Simulation summary

formula & case & method & remark & result \\
\hline
amorphous HfO2 with 6.7 OH per nm² & reaction [C5H7O2]* + Hf(MeCp)2Me(OMe) → Me* + [C5H7O2]Hf(MeCp)2(OMe)* (Hf(MeCp)2Me(OMe) = methoxo(methyl)bis(methylcyclopentadienyl)hafnium) at a full inhibitor layer of acetylacetone (enol) (bound by Hacac + OH* → C5H7O2* + H2O; 3.3 per nm²), less one molecule per cell,, 1.19 nm² cell, gas at 10 Pa & transition-state theory on optB88-vdW//r2SCAN+rVV10 & not checked against measurements; a product has no bond to the surface, and might desorb; one patch of a glass that a learned potential made; the product can fall back, so it assumes a further step that takes 1 s; with estimated vibrations & log10 of the net turnover frequency in s⁻¹ at 150 °C, neglecting competing reactions -21.1; log10 of the net turnover frequency in s⁻¹ at 250 °C, neglecting competing reactions -19.0; log10 of the net turnover frequency in s⁻¹ at 350 °C, neglecting competing reactions -18.7 \\
amorphous SiO$_2$ with 4.1×10¹⁴ OH/cm² & reaction O-H* + MoCl5 → O-MoCl4* + HCl at a full inhibitor layer of methanesulfonic acid (bound by MeSO3H + OH* → CH3SO3* + H2O; 3.4 per nm²), in-plane cell area 1.45 nm², pressure of the gas 10 Pa & transition-state theory on r2SCAN+rVV10 & not checked against measurements; a higher saddle may lie on the way; one patch of a glass that a learned potential made; the slab has a lower form; with estimated vibrations & log10 of the net turnover frequency in s⁻¹ at 250 °C, neglecting competing reactions -19.4; log10 of the net turnover frequency in s⁻¹ at 400 °C, neglecting competing reactions -15.2; log10 of the net turnover frequency in s⁻¹ at 550 °C, neglecting competing reactions -12.5 \\
clean ruthenium (0001) surface & reaction [C6H13S]* + HfCp(NMe2)3 → NMe2* + [C6H13S]Hf(C5H5)(NMe2)2 (HfCp(NMe2)3 = (cyclopentadienyl)tris(dimethylamido)hafnium) at a full inhibitor layer of hexanethiol (bound by HexSH → C6H13S* + ½ H2; 5.7 per nm²), in-plane cell area 1.57 nm², pressure of the gas 10 Pa & transition-state theory on r2SCAN+rVV10 & not checked against measurements; from a constrained structure, not a true saddle; the final products' energy is unknown; with estimated vibrations & log10 of the net turnover frequency in s⁻¹ at 150 °C, neglecting competing reactions -109.5; log10 of the net turnover frequency in s⁻¹ at 250 °C, neglecting competing reactions -89.9; log10 of the net turnover frequency in s⁻¹ at 350 °C, neglecting competing reactions -76.6 \\
clean tungsten (110) surface & reaction SiH3(NiPr2) → SiH2(NiPr2)* + H* (SiH3(NiPr2) = (diisopropylamino)silane) at a full inhibitor layer of (dimethylamino)trimethylsilane (bound by SiMe3(NMe2) → SiC5H14N* + ½ H2; 2.0 per nm²), in-plane cell area 1.48 nm², pressure of the gas 10 Pa & transition-state theory on r2SCAN+rVV10 & not checked against measurements; an unconfirmed saddle; other bonds change too; the inhibitors move aside, over an unknown barrier; with estimated vibrations & log10 of the net turnover frequency in s⁻¹ at 150 °C, neglecting competing reactions 4.3; log10 of the net turnover frequency in s⁻¹ at 250 °C, neglecting competing reactions 4.3; log10 of the net turnover frequency in s⁻¹ at 350 °C, neglecting competing reactions 4.3 \\
bare TiN(100) & reaction RuCp2 → C10H9Ru* + H* (by C-H scission, with the H going to the surface's N; RuCp2 = bis(cyclopentadienyl)ruthenium) at a full inhibitor layer of butylphosphonic acid (bound by BuPO3H2 → PC4H10O3* + ½ H2; 5.6 per nm²), less one molecule per cell,, 1.78 nm² cell, gas at 10 Pa & transition-state theory on optB88-vdW//r2SCAN+rVV10 & not checked against measurements; a structure isn't fully relaxed; from a constrained structure, not a true saddle; the final products' energy is unknown; with estimated vibrations & log10 of the net turnover frequency in s⁻¹ at 150 °C, neglecting competing reactions -50.7; log10 of the net turnover frequency in s⁻¹ at 250 °C, neglecting competing reactions -41.0; log10 of the net turnover frequency in s⁻¹ at 350 °C, neglecting competing reactions -34.3 \\
a-Si$_3$N$_4$ surface bearing 4.3 NH$_2$ groups and 4.3 NH groups per nm² & reaction Mo(CO)6 → Mo(CO)5* + CO at a full inhibitor layer of hexafluoroacetylacetone (enol) (bound by Hhfac + NH2* → C5HO2F6* + NH3; 1.7 per nm²), less one molecule per cell,, in-plane cell area 1.16 nm², pressure of the gas 10 Pa & transition-state theory on ωB97M-V//r2SCAN+rVV10 & not checked against measurements; its edge-sharing tetrahedra may be unusually reactive; one patch of a glass that a learned potential made; the slab has a lower form; with estimated vibrations & log10 of the net turnover frequency in s⁻¹ at 150 °C, neglecting competing reactions -10.6; log10 of the net turnover frequency in s⁻¹ at 250 °C, neglecting competing reactions -8.6; log10 of the net turnover frequency in s⁻¹ at 350 °C, neglecting competing reactions -7.3 \\
amorphous Al$_2$O$_3$ with 7.2×10¹⁴ OH/cm² & reaction O-H* + WCl5 → O-WCl4* + HCl at a full inhibitor layer of acetylacetone (enol) (bound by Hacac + OH* → C5H7O2* + H2O; 3.6 per nm²), less one molecule per cell,, in-plane cell area 1.11 nm², pressure of the gas 10 Pa & transition-state theory on r2SCAN+rVV10 & not checked against measurements; a product has no bond to the surface, and might desorb; a surface atom is drawn up, over an unknown barrier; from a constrained structure, not a true saddle; one patch of a glass that a learned potential made; the slab has a lower form; the top may be a constrained point on the way into the layer; with estimated vibrations & log10 of the net turnover frequency in s⁻¹ at 250 °C, neglecting competing reactions 3.2; log10 of the net turnover frequency in s⁻¹ at 400 °C, neglecting competing reactions 2.3; log10 of the net turnover frequency in s⁻¹ at 550 °C, neglecting competing reactions 1.7 \\
clean copper (111) surface & reaction Hf(NMe2)4 → Hf(NMe2)3* + NMe2* (Hf(NMe2)4 = tetrakis(dimethylamido)hafnium) at a full inhibitor layer of 1-octanethiol (bound by OctSH → C8H17S* + ½ H2; 6.1 per nm²), in-plane cell area 1.48 nm², pressure of the gas 10 Pa & transition-state theory on rev-vdW-DF2//r2SCAN+rVV10 & not checked against measurements; a structure isn't fully relaxed; a surface atom is drawn up, over an unknown barrier; from a constrained structure, not a true saddle; its electronic state is in doubt; the final products' energy is unknown; with estimated vibrations & log10 of the net turnover frequency in s⁻¹ at 150 °C, neglecting competing reactions -46.8; log10 of the net turnover frequency in s⁻¹ at 250 °C, neglecting competing reactions -38.9; log10 of the net turnover frequency in s⁻¹ at 350 °C, neglecting competing reactions -33.5 \\